* TiInF$_5$ in #71, conduction-band electrons: HSE06 with spin–orbit coupling thermoelectric power at 600 K and a carrier density of 1e+18 cm⁻³ -806 μV/K, thermoelectric power at 600 K and a carrier density of 1e+19 cm⁻³ -608 μV/K, thermoelectric power at 600 K and a carrier density of 1e+20 cm⁻³ -409 μV/K, thermoelectric power at 600 K and a carrier density of 1e+21 cm⁻³ -211 μV/K
* Zn$_2$MgAs$_2$ in #164, conduction-band electrons: HSE06 with spin–orbit coupling thermoelectric power at 600 K and a carrier density of 1e+18 cm⁻³ -519 μV/K, thermoelectric power at 600 K and a carrier density of 1e+19 cm⁻³ -334 μV/K, thermoelectric power at 600 K and a carrier density of 1e+20 cm⁻³ -154 μV/K, thermoelectric power at 600 K and a carrier density of 1e+21 cm⁻³ -56 μV/K
* Mg$_2$C$_3$ in #58, conduction-band electrons: r2SCAN with spin–orbit coupling thermoelectric power at 600 K and a carrier density of 1e+18 cm⁻³ -580 μV/K, thermoelectric power at 600 K and a carrier density of 1e+19 cm⁻³ -383 μV/K, thermoelectric power at 600 K and a carrier density of 1e+20 cm⁻³ -194 μV/K, thermoelectric power at 600 K and a carrier density of 1e+21 cm⁻³ -60 μV/K
* corundum-type Ta$_2$Mg$_4$O$_9$, hole-type charge carriers: r2SCAN with spin–orbit coupling thermoelectric power at 600 K and a carrier density of 1e+18 cm⁻³ 800 μV/K, thermoelectric power at 600 K and a carrier density of 1e+19 cm⁻³ 602 μV/K, thermoelectric power at 600 K and a carrier density of 1e+20 cm⁻³ 404 μV/K, thermoelectric power at 600 K and a carrier density of 1e+21 cm⁻³ 209 μV/K
* C$_4$H$_{14}$CdCl$_4$N$_2$ in #14, hole-type charge carriers: r2SCAN with spin–orbit coupling thermoelectric power at 600 K and a carrier density of 1e+18 cm⁻³ 759 μV/K, thermoelectric power at 600 K and a carrier density of 1e+19 cm⁻³ 561 μV/K, thermoelectric power at 600 K and a carrier density of 1e+20 cm⁻³ 362 μV/K, thermoelectric power at 600 K and a carrier density of 1e+21 cm⁻³ 158 μV/K
* RuBa$_2$H$_6$ in #225, conduction-band electrons: HSE06 with spin–orbit coupling thermoelectric power at 600 K and a carrier density of 1e+18 cm⁻³ -752 μV/K, thermoelectric power at 600 K and a carrier density of 1e+19 cm⁻³ -554 μV/K, thermoelectric power at 600 K and a carrier density of 1e+20 cm⁻³ -355 μV/K, thermoelectric power at 600 K and a carrier density of 1e+21 cm⁻³ -156 μV/K
* InBa$_4$SbO$_8$ in #65, conduction-band electrons: HSE06 with spin–orbit coupling thermoelectric power at 600 K and a carrier density of 1e+18 cm⁻³ -463 μV/K, thermoelectric power at 600 K and a carrier density of 1e+19 cm⁻³ -269 μV/K, thermoelectric power at 600 K and a carrier density of 1e+20 cm⁻³ -104 μV/K
* La$_2$TeO$_6$ in #19, conduction-band electrons: HSE06 with spin–orbit coupling thermoelectric power at 600 K and a carrier density of 1e+18 cm⁻³ -526 μV/K, thermoelectric power at 600 K and a carrier density of 1e+19 cm⁻³ -330 μV/K, thermoelectric power at 600 K and a carrier density of 1e+20 cm⁻³ -149 μV/K, thermoelectric power at 600 K and a carrier density of 1e+21 cm⁻³ -27 μV/K
* NbBO$_4$ in #141, hole-type charge carriers: HSE06 with spin–orbit coupling thermoelectric power at 600 K and a carrier density of 1e+18 cm⁻³ 712 μV/K, thermoelectric power at 600 K and a carrier density of 1e+19 cm⁻³ 514 μV/K, thermoelectric power at 600 K and a carrier density of 1e+20 cm⁻³ 317 μV/K, thermoelectric power at 600 K and a carrier density of 1e+21 cm⁻³ 137 μV/K
* AlYSr$_2$S$_5$ in #36, conduction-band electrons: HSE06 with spin–orbit coupling thermoelectric power at 600 K and a carrier density of 1e+18 cm⁻³ -519 μV/K, thermoelectric power at 600 K and a carrier density of 1e+19 cm⁻³ -323 μV/K, thermoelectric power at 600 K and a carrier density of 1e+20 cm⁻³ -146 μV/K
* ZrCu$_2$TeS$_2$ in #12, hole-type charge carriers: r2SCAN with spin–orbit coupling (remark: The undoped crystal's own electrons and holes change the coefficient by 10 μV/K or more up to 10¹⁹ per cm³ at 600 K and up to 10¹⁹ at 900 K, and the second set's often at heavier doping and lower temperature too. Those values hang on the gap, and on giving electrons and holes the same relaxation time. r2SCAN usually makes a gap too narrow. HSE06 gives these bands a gap of 0.65 eV) thermoelectric power at 600 K and a carrier density of 1e+18 cm⁻³ 177 μV/K, thermoelectric power at 600 K and a carrier density of 1e+19 cm⁻³ 257 μV/K, thermoelectric power at 600 K and a carrier density of 1e+20 cm⁻³ 114 μV/K
* Al4B6O15 in R3, electrons: HSE06 with spin–orbit coupling thermoelectric power at 600 K and a carrier density of 1e+18 cm⁻³ -518 μV/K, thermoelectric power at 600 K and a carrier density of 1e+19 cm⁻³ -322 μV/K, thermoelectric power at 600 K and a carrier density of 1e+20 cm⁻³ -142 μV/K
* CaCdSn in P-62m, holes: HSE06 with spin–orbit coupling thermoelectric power at 600 K and a carrier density of 1e+18 cm⁻³ -90 μV/K, thermoelectric power at 600 K and a carrier density of 1e+19 cm⁻³ -89 μV/K, thermoelectric power at 600 K and a carrier density of 1e+20 cm⁻³ -62 μV/K, thermoelectric power at 600 K and a carrier density of 1e+21 cm⁻³ 37 μV/K
* CsCl-type AlRh, hole-type charge carriers: r2SCAN with spin–orbit coupling (remark: The undoped crystal's own electrons and holes change the coefficient by 10 μV/K or more up to 10²¹ per cm³ at 300 K, up to 10²¹ at 600 K and up to 10²¹ at 900 K, and the second set's often at heavier doping and lower temperature too. Those values, of which some even have their sign reversed, hang on the overlap, and on giving electrons and holes the same relaxation time. HSE06 gives these bands no gap) thermoelectric power at 600 K and a carrier density of 1e+18 cm⁻³ -8 μV/K, thermoelectric power at 600 K and a carrier density of 1e+19 cm⁻³ -8 μV/K, thermoelectric power at 600 K and a carrier density of 1e+20 cm⁻³ -8 μV/K, thermoelectric power at 600 K and a carrier density of 1e+21 cm⁻³ -6 μV/K
* Cu$_2$O in #227, hole-type charge carriers: r2SCAN with spin–orbit coupling (remark: The undoped crystal's own electrons and holes change the coefficient by 10 μV/K or more up to 10¹⁸ per cm³ at 900 K, and the second set's often at heavier doping and lower temperature too. Those values hang on the gap, and on giving electrons and holes the same relaxation time. r2SCAN usually makes a gap too narrow. HSE06 gives these bands a gap of 2.55 eV) thermoelectric power at 600 K and a carrier density of 1e+18 cm⁻³ 696 μV/K, thermoelectric power at 600 K and a carrier density of 1e+19 cm⁻³ 498 μV/K, thermoelectric power at 600 K and a carrier density of 1e+20 cm⁻³ 308 μV/K, thermoelectric power at 600 K and a carrier density of 1e+21 cm⁻³ 154 μV/K
* Hg2SeS in I-42d, electrons: HSE06 with spin–orbit coupling thermoelectric power at 600 K and a carrier density of 1e+18 cm⁻³ -79 μV/K, thermoelectric power at 600 K and a carrier density of 1e+19 cm⁻³ -70 μV/K
* SrTi$_4$P$_6$O$_{24}$ in #148, hole-type charge carriers: HSE06 with spin–orbit coupling (remark: The holes are so heavy that they may hop rather than move in bands, which the calculation assumes) thermoelectric power at 600 K and a carrier density of 1e+18 cm⁻³ 810 μV/K, thermoelectric power at 600 K and a carrier density of 1e+19 cm⁻³ 612 μV/K, thermoelectric power at 600 K and a carrier density of 1e+20 cm⁻³ 413 μV/K, thermoelectric power at 600 K and a carrier density of 1e+21 cm⁻³ 211 μV/K
* Ba$_3$RhC$_3$N$_3$ in #176, conduction-band electrons: HSE06 with spin–orbit coupling thermoelectric power at 600 K and a carrier density of 1e+18 cm⁻³ -552 μV/K, thermoelectric power at 600 K and a carrier density of 1e+19 cm⁻³ -355 μV/K, thermoelectric power at 600 K and a carrier density of 1e+20 cm⁻³ -170 μV/K, thermoelectric power at 600 K and a carrier density of 1e+21 cm⁻³ -45 μV/K
* ordered In$_{0.5}$Al$_{0.5}$BO$_3$ in #148, conduction-band electrons: r2SCAN with spin–orbit coupling thermoelectric power at 600 K and a carrier density of 1e+18 cm⁻³ -527 μV/K, thermoelectric power at 600 K and a carrier density of 1e+19 cm⁻³ -331 μV/K, thermoelectric power at 600 K and a carrier density of 1e+20 cm⁻³ -150 μV/K, thermoelectric power at 600 K and a carrier density of 1e+21 cm⁻³ -42 μV/K
* SnLa$_2$O$_5$ in #55, conduction-band electrons: r2SCAN with spin–orbit coupling thermoelectric power at 600 K and a carrier density of 1e+18 cm⁻³ -481 μV/K, thermoelectric power at 600 K and a carrier density of 1e+19 cm⁻³ -286 μV/K, thermoelectric power at 600 K and a carrier density of 1e+20 cm⁻³ -123 μV/K
* Pt$_2$CsSe$_3$ in #166, conduction-band electrons: r2SCAN with spin–orbit coupling (remark: The undoped crystal's own electrons and holes change the coefficient by 10 μV/K or more up to 10¹⁸ per cm³ at 900 K, and the second set's often at heavier doping and lower temperature too. Those values hang on the gap, and on giving electrons and holes the same relaxation time. r2SCAN usually makes a gap too narrow. HSE06 gives these bands a gap of 1.59 eV) thermoelectric power at 600 K and a carrier density of 1e+18 cm⁻³ -592 μV/K, thermoelectric power at 600 K and a carrier density of 1e+19 cm⁻³ -395 μV/K, thermoelectric power at 600 K and a carrier density of 1e+20 cm⁻³ -206 μV/K, thermoelectric power at 600 K and a carrier density of 1e+21 cm⁻³ -61 μV/K
* OsSc$_3$C$_4$ in #12, conduction-band electrons: r2SCAN with spin–orbit coupling (remark: The undoped crystal's own electrons and holes change the coefficient by 10 μV/K or more up to 10²¹ per cm³ at 300 K, up to 10²¹ at 600 K and up to 10²¹ at 900 K, and the second set's often at heavier doping and lower temperature too. Those values, of which some even have their sign reversed, hang on the overlap, and on giving electrons and holes the same relaxation time. r2SCAN can close a real gap. HSE06 gives these bands no gap) thermoelectric power at 600 K and a carrier density of 1e+18 cm⁻³ 23 μV/K, thermoelectric power at 600 K and a carrier density of 1e+19 cm⁻³ 23 μV/K, thermoelectric power at 600 K and a carrier density of 1e+20 cm⁻³ 23 μV/K, thermoelectric power at 600 K and a carrier density of 1e+21 cm⁻³ 20 μV/K
* Cu$_2$SiSeS$_2$ in #44, hole-type charge carriers: r2SCAN with spin–orbit coupling (remark: The undoped crystal's own electrons and holes change the coefficient by 10 μV/K or more up to 10¹⁹ per cm³ at 600 K and up to 10²⁰ at 900 K, and the second set's often at heavier doping and lower temperature too. Those values, of which some even have their sign reversed, hang on the gap, and on giving electrons and holes the same relaxation time. r2SCAN usually makes a gap too narrow. HSE06 gives these bands a gap of 1.26 eV) thermoelectric power at 600 K and a carrier density of 1e+18 cm⁻³ 45 μV/K, thermoelectric power at 600 K and a carrier density of 1e+19 cm⁻³ 419 μV/K, thermoelectric power at 600 K and a carrier density of 1e+20 cm⁻³ 244 μV/K, thermoelectric power at 600 K and a carrier density of 1e+21 cm⁻³ 72 μV/K
* ordered Rb$_{0.5}$Na$_{0.5}$Li$_3$SiO$_4$ in #12, conduction-band electrons: r2SCAN with spin–orbit coupling thermoelectric power at 600 K and a carrier density of 1e+18 cm⁻³ -504 μV/K, thermoelectric power at 600 K and a carrier density of 1e+19 cm⁻³ -308 μV/K, thermoelectric power at 600 K and a carrier density of 1e+20 cm⁻³ -131 μV/K